[MS-PBEl] MnFeAs (F-43m), (110) surface, 3.8 Å film (remark: doubtful): E_vac − E_F = 4.02 eV
[DFT (r2SCAN)] CoNiSi (001) (#62), 10.5 Å thin film: E_vac − E_F = 4.69 eV
[DFT (r2SCAN)] YTiNbIr2 (100) (#119), 4.3 Å thin film: E_vac − E_F = 3.92 eV
[hybrid DFT (HSE06)] Mn2AgAl3 (P4/mmm), (110) surface, 7.8 Å film: E_vac − E_F = 4.52 eV
[DFT (PBEsol)] MoCoNi2 (I4/mmm), (100) surface, 5.2 Å film: E_vac − E_F = 4.73 eV
[r2SCAN+rVV10] TiZn (101) (#123), 18.0 Å thin film: E_vac − E_F = 4.47 eV
[DFT (PBEsol)] Ta4NbGe3 (100) (#140), 10.1 Å thin film: E_vac − E_F = 4.56 eV
[DFT (r2SCAN)] HfZr2Se3Te3, Sb substituting for Te (site 3 of 3) in a sheet, 1 in 9 (remark: doubtful): E_vac − E_F = 5.33 eV